Calculated properties

At the r2SCAN level, AtCa₂Sb (R-3m) shows a unit-cell parameter a of 4.669 Å and a unit cell dimension c of 23.09 Å.
According to r2SCAN, Ta substituting for Hf (4-fold site) in Hf2Ti6C5 (Cm) (1 in 4) has a unit-cell parameter a of 10.71 Å, a b of 6.194 Å, a unit cell dimension c of 6.159 Å, an average distance from the dopant site to its 4 nearest neighbors of 2.178 Å and a change in average atomic volume of -1.159 %.
According to vdW-DF2, S₃SeSi₄ (C2) has a formation energy from the elements of -0.4 eV/atom.
At the HSEsol level, a (100) film of Cu8Al (about 8 Å thick ({110} on the underlying cubic axes)) shows an electron work function of 4.5 eV.
At the HISS level, VCoSi (R-3m) shows a computed direct band gap of 1.243 eV and a hole effective mass (harmonic mean over directions) of 0.791 m₀.
According to r2SCAN, Si substituting for Cu in Cu3AsS4 (P-43m) (1 in 12) has an energy of substitution of -0.4 eV.
At the vdW-DF3-opt2 level, Ag₃AuBi₂In₂Sn₂ (P3m1) (remark: doubtful: it includes the strain energy of another functional's geometry) shows a formation energy from the elements of 0.1 eV/atom.
According to PBEsol, CdIn₃P₃Se₃Zn₂ (Cm) (remark: doubtful) has a mean clamped-ion dielectric constant of 10.12 and a static refractive index n(0) averaged over directions of 3.181.
At the PBEsol level, a neutral Ga vacancy in PbGaBO4 (Pnma) (28-atom cell) shows a net spin magnetisation per cell of 3.002 μB and a highest spin magnetic moment among all atomic sites of 0.437 μB.
According to optB88-vdW, the (11-20) surface of V4N2PAs (P-6m2) (7.5 Å film) has a computed E_gap of 0.0 eV.
At the PBEsol level, a S atom occupying a Cl lattice site (12-fold site) in Ba₂Cl₆Sr (P-62m) (5.56% S doping) shows a net spin magnetisation per cell of 1 μB and a highest spin magnetic moment among all atomic sites of 0.707 μB.
At the HSE06 level, zircon GdO₄V shows a computed largest energy gap near the Fermi level of 4.552 eV, a computed energy gap between occupied and unoccupied states of 4.552 eV and a highest spin magnetic moment among all atomic sites of 6.949 μB.